DFT results

Within r²SCAN, P substituting for Ti at the (101) twin boundary in C54 TiSi2 (2.49 solute atoms per nm², with a the shortest axis and c the longest) (remark: the solute changed the boundary's structure) is found to have a shortest P-Si contact of 2.31 Å, a shortest P-Ti contact of 2.61 Å, a net Bader charge of the P solute atom of -1.32 e and a grain boundary expansion relative to the clean boundary, measured along the boundary normal of 0.08 Å.